Calculated properties

Within HISS, Au on Si's site in α-quartz SiO2 in P3221 (net spin 1 μB at charge 0 and 0 μB at charge -1) (remark: such barriers missed their lab check, and real ones can be far lower) is found to have a hole capture barrier from Marcus theory (initial charge state -1) of 0.57 eV.